DFT results

* wurtzite AlN, Hf_Al–Si_Al complex, charge +1, spin 1/2, about C1 symmetry, nucleus: Al with 4 N at 1.86 to 1.94 Å, 2.94 Å from the atom with the most spin: PBEsol on HSE06 geometries (remark: sensitive to the k-mesh; the isotropic part lacks core polarization) ²⁷Al isotropic hyperfine coupling constant -0.14 MHz, axial part b of the aluminum-27 hyperfine interaction (A∥ = A_iso + 2b) 3.00 MHz
* alpha-Al2O3 [R-3c], Be on Al's site, charge +1, spin 1, about C1 symmetry, nucleus: Al with 6 O at 1.82 to 1.98 Å, 1.89 Å from the atom with the most spin: DD-PBE0 on HSE06 geometries (remark: the isotropic part lacks core polarization) ²⁷Al isotropic hyperfine coupling constant -12.0 MHz, axial part b of the aluminum-27 hyperfine interaction (A∥ = A_iso + 2b) 0.69 MHz